According to DFT (PBE), a sheet of Pd$_2$SeTe (remark: doubtful) has a work function of 4.76 eV.

According to r2SCAN meta-GGA, aluminium trichloride (space group C2/m) (at 4 GPa) has a hole mass (harmonic mean over directions) of 1.285 m_e.

At the SCAN level, TiWO$_4$ (space group Pmmm) (+3% biaxial strain in the (100) plane) shows a density of states within about 0.4 eV of the Fermi level of 0.400 states/eV per atom.

According to PBE0@PBE, Tl$_3$AsSe$_2$S (space group Cm) (+0.8% uniaxial strain along [001]) has a calculated smallest direct gap of 2.178 eV.